{"formula": "wurtzite LiBr", "case": "(10-10) slab, 3.6 Å slab", "xc": "DFT (PBEsol)", "γ_surf [J/m2]": 0.2}
{"formula": "Lu", "sg": "P63/mmc", "case": "(11-20) slab, 6.9 Å slab", "xc": "DFT (r2SCAN)", "γ_surf [J/m2]": 1.2}